Fe3CoSi8 in C2/m, #12 by r²SCAN => maximum on-site magnetic moment 0.55 Bohr magnetons, volume magnetization μ0M 0.08 T, abs((N_↑ − N_↓)/(N_↑ + N_↓)) at EF 99 %, lowest energy among non-FM spin configurations, referenced to FM 7 meV per magnetic atom